Computed values

| formula | space group | functional | result |
|---|---|---|---|
| PuAl2Si2 | Imma | r²SCAN | silicon 3p occupation number per atom 2.6; occupied Si 3p band centre relative to EF -4.24 eV |
| Mn3O2F6 | Pc | r2SCAN+U | manganese 3d occupation number per atom 4.7; occupied Mn 3d band centre relative to EF -4.69 eV; oxygen 2p occupation number per atom 5.0; occupied O 2p band centre relative to EF -3.70 eV; fluorine 2p occupation number per atom 5.6; occupied F 2p band centre relative to EF -4.84 eV |
| BaTiTeO6 | P-31c | r²SCAN | barium 5p occupation number per atom 5.9; occupied Ba 5p band center relative to the valence band maximum -9.73 eV; titanium 3d occupation number per atom 1.9; occupied Ti 3d band center relative to the valence band maximum -2.55 eV; tellurium 5s occupation number per atom 0.7; occupied Te 5s band center relative to the valence band maximum -8.47 eV |
| CeYBiO2 | I4mm | r²SCAN | bismuth 6s occupation number per atom 1.7; occupied Bi 6s band centre relative to EF -10.62 eV; bismuth 6p occupation number per atom 3.7; occupied Bi 6p band centre relative to EF -1.98 eV; oxygen 2p occupation number per atom 4.8; occupied O 2p band centre relative to EF -5.02 eV |
| NiPd6Sn | P4/mmm | r²SCAN | tin 5p occupation number per atom 2.4; occupied Sn 5p band centre relative to EF -4.29 eV |
| Mg2CuAg | P4/mmm | r²SCAN | copper 3d occupation number per atom 9.9; occupied Cu 3d band centre relative to EF -3.12 eV; silver 4d occupation number per atom 9.9; occupied Ag 4d band centre relative to EF -5.44 eV |
| K2NF7 | P-1 | r²SCAN | potassium 3p occupation number per atom 6.0; occupied K 3p band center relative to the valence band maximum -9.28 eV; nitrogen 2p occupation number per atom 2.2; occupied N 2p band center relative to the valence band maximum -5.81 eV; fluorine 2p occupation number per atom 5.2; occupied F 2p band center relative to the valence band maximum -1.87 eV |
| RbK3Ru2O8 | P-3m1 | r²SCAN | rubidium 4p occupation number per atom 5.9; occupied Rb 4p band center relative to the valence band maximum -10.37 eV; potassium 3p occupation number per atom 6.0; occupied K 3p band center relative to the valence band maximum -13.71 eV; ruthenium 4d occupation number per atom 5.4; occupied Ru 4d band center relative to the valence band maximum -5.77 eV |